Simulation summary

Task: estimate the DFT-PBEsol result for FeCo3Ni (R3m).
Answer: unit-cell parameter a 2.456 Å and lattice constant c 30.26 Å

Q: What does HSEsol give for the neutral point defect v_Pt (site 2 of 2) in Ca4Pt3 (R-3m) (28 atoms per supercell)?
A: The density of electronic states g(E) within roughly 0.4 eV on either side of the Fermi level is 0.342 states/eV per atom.

Q: What does DFT (LDA) give for a two-dimensional crystal of TiSn4Se10 (C2/m) (2L)?
A: The VBM depth below vacuum is 5.82 eV.

Task: estimate the DD-r2SCANH result for the point defect Cd_Si in β-YPS (C2/m) (1 out of 6) (remark: doubtful).
Answer: computed maximum gap around the Fermi energy 4.477 eV

Q: What does rev-vdW-DF2 give for the neutral point defect Cu_i in W2TiMoTe8 (Pmm2) (24 atoms per supercell)?
A: The density of electronic states g(E) within roughly 0.4 eV on either side of the Fermi level is 0.327 states/eV per atom.

Q: What does hybrid DFT (HSE06) give for a Ga5NP3As(11-20) slab (R3m) (film thickness 7.5 Å)?
A: The computed Eg is 1.94 eV.

Task: estimate the DD-r2SCANH result for the neutral point defect Te_Se (site 1 of 2) in Zn3Se2Te (P3m1) (24 atoms per supercell).
Answer: computed maximum gap around the Fermi energy 1.782 eV and computed E_LUMO − E_HOMO 1.782 eV

Q: What does DFT (LDA) give for Sr3AlGaAs4 (Cm)?
A: The density of electronic states g(E) within roughly 0.4 eV on either side of the Fermi level is 0.070 states/eV per atom.